1. LiFeCl₄ in I4̄, No. 82: DFT-r2SCAN maximum spin magnetic moment on a single atom 3.906 Bohr magnetons